Calculated properties

| Formula | Case | Method | Remark | Result |
|---|---|---|---|---|
| amorphous HfO2 with 6.7 OH per nm² | butanethiol adsorbed, 1.19 nm² cell, gas at 10 Pa | transition-state theory on r2SCAN+rVV10 | not checked against measurements; one patch of a glass that a learned potential made | log10(equilibrium coverage) of the molecularly adsorbed species at 250 °C, as a fraction of sites and with reactions neglected -3.9 |
| amorphous In-Ga-Zn oxide (In:Ga:Zn = 3:1:2) | O atom (bonded to 3 In; 3.10 Å from the defect) at an O vacancy (charge +2; the missing O was bonded to 2 In, 1 Ga and 1 Zn; nearest metals In at 2.1 Å, In at 2.3 Å, Ga at 2.4 Å, Zn at 2.9 Å and Ga at 3.3 Å) | DFT (r2SCAN) | such values missed their lab check; a learned potential made the glass; includes a lasting rearrangement of the glass; the sign means little, as η is near 1 | NQCC C_Q for ¹⁷O 4.10 MHz; asymmetry ηQ of the quadrupole coupling tensor 0.94 |
| low-density non-crystalline InGaZnO4 (mass density 4.75 g/cm³) | O atom (bonded to 1 Ga and 2 Zn at 1.78 to 1.97 Å), defect-free quenched configuration #1 | DFT (r2SCAN) | such values missed their lab check; a learned potential made the glass | NQCC C_Q for ¹⁷O 5.52 MHz; asymmetry ηQ of the quadrupole coupling tensor 0.47 |
| near-interface N dangling bond back-bonded to three Ga for SiO2 on polar GaN faces | d = 1.1 Å into GaN, interface 2: N-polar GaN(000-1)/SiO2 | hybrid DFT (HSE06) | one site in one model; this method failed its lab check on Si and SiC | ε_vert(0→-1) − E_VBM(GaN) 2.51 eV; E_rel (q: 0 → -1, after the vertical transition) 0.79 eV; ε_vert(-1→0) − E_VBM(GaN) 0.97 eV; E_rel (q: -1 → 0, after the vertical transition) 0.74 eV; total mass-weighted displacement, 0/-1 2.3 amu^½ Å |